First-principles data

luzonite Ga₃AlAs₄ (P4̄3m), Fe(Al), ordered alloy | DD-RSH-CAM (remark: less sure for a partly filled d or f shell; this method missed its lab check) | transition level above valence band (0/-1): 0.52 eV | transition level below conduction band (0/-1): 1.37 eV
hydrogen interstitial close to the amorphous HfO₂/amorphous SiO₂ interface, depth of 0.8 Å in amorphous HfO₂ from interface 1, 1 O neighbor(s) in charge state +1, 2 Hf neighbor(s) in charge state -1 | r2SCAN meta-GGA (remark: one site in one model; a metastable level in HSE06; the H stays a proton, with its electrons on the stack's own atoms; the same calculation in HSE06 missed its lab check) | transition level above valence band of amorphous HfO2 (+1/0): 4.07 eV | transition level above valence band of amorphous HfO2 (0/-1): 1.55 eV
A-La₂O₃, Ni(La), charge -2, spin 1/2, about C1 symmetry, nucleus: La with 7 O at 2.37 to 2.74 Å and 1 Ni at 3.00 Å, 3.0 Å from the atom with the most spin | r2SCAN on HSE06 geometries (remark: hardly checked against measurements for such a metal; the isotropic part lacks core polarization) | isotropic ¹³⁹La hyperfine coupling a: -8.53 MHz | axial ¹³⁹La hyperfine coupling b (A∥ = a + 2b): -0.88 MHz
HfZrO4 (Pc), C on O's site next to Mg on Hf's site, polar orthorhombic phase, Hf and Zr in alternate (001) planes, charge -1, spin 1/2, on the O site with 2 Hf and 1 Zr at a mean 2.11 Å, about C1 symmetry, nucleus: O with 2 Hf at 2.06 to 2.38 Å and 2 Zr at 2.14 to 2.18 Å, 2.51 Å from the atom with the most spin | r2SCAN on HSE06 geometries (remark: in a test radical the isotropic part was over 25% off the all-electron value) | isotropic ¹⁷O hyperfine coupling a: -30.0 MHz | axial ¹⁷O hyperfine coupling b (A∥ = a + 2b): -5.68 MHz